r2SCAN meta-GGA run on In3Pb in Cmmm finished: volume = 27.6 Å³ per atom
DFT (PBE) run on Ti2Mo3Ni in Cm, at 3 GPa finished: lattice constant a = 9.218 Å, lattice constant b = 2.638 Å, lattice constant c = 8.418 Å, density = 8.123 g/cm³, mean distance to the nearest neighbour = 2.617 Å, shortest distance from Mo to its first shell of neighbours = 2.584 Å
CHGNet 0.3.0 (machine-learned potential) run on K2AgFeF6 in Fm-3m (remark: not the ground state) finished: volume = 16.8 Å³ per atom
DFT (PBEsol) run on Si3Al in I4/mmm, at 8 GPa finished: density of states within about 0.2 eV of the Fermi level = 0.404 states/eV per atom, mean Fermi velocity = 13.59 10⁵ m/s
MEAM (force field) run on NiFe2Co in I4/mmm (remark: doubtful: it relaxed to a cell whose proportions differ from the given one's by over 8%) finished: shear modulus (Hill average) = 53.93 GPa, Young's modulus (Hill average) = 148.4 GPa, Poisson's ratio (Hill average) = 0.376, longitudinal speed of sound in a polycrystal = 5.726 km/s, transverse speed of sound in a polycrystal = 2.556 km/s, elastic Debye temperature = 380.0 K
HSE06 hybrid DFT run on VMoCl6 in P-31m finished: largest spin moment on one atom = 1.923 μB
DFT (PBEsol) run on CsTlPb2F6 in R3 finished: volume = 20.7 Å³ per atom
DFT (PBEsol) run on TaNbAs2P2 in Cm finished: formation energy = -0.66 eV per atom
DFT (PBEsol) run on MnZnTe2 in P-4m2 finished: largest spin moment on one atom = 3.981 μB
MACE-MPA-0+D3(BJ) (machine-learned potential) run on AgCuSe in Cmcm, +1.8% shear strain between [001] and [100] (remark: without LO-TO splitting) finished: highest zone-center phonon frequency = 239 cm⁻¹
PET-MAD-S 1.6+D3(BJ) (machine-learned potential) run on ordered MoSe1.25Te0.75 in P3m1 finished: shear modulus (Hill average) = 29.69 GPa, Young's modulus (Hill average) = 71.86 GPa, elastic constant C11 = 151.7 GPa, elastic constant C12 = 23.23 GPa, elastic constant C13 = 10.19 GPa, elastic constant C33 = 45.08 GPa
DFT (PBEsol) run on ordered Ga0.5Al0.5N in P3m1, +4.5% biaxial strain in the (0001) plane, other dimensions held finished: mean distance to the nearest neighbour = 1.958 Å, shortest distance from Ga to its first shell of neighbours = 1.993 Å, longest distance from Ga to its first shell of neighbours = 1.999 Å